Formula & Functional & Remark & lg(k$_{upper}$ / s⁻¹) at 300 °C, 100 Pa of N$_{2}$ \\
\hline
gas-phase reaction MoO2 → MoO + O & a collision-limit estimate on r2SCAN-D4//PBE0-D3(BJ) with Lindemann falloff & not checked against measurements & -48.2 \\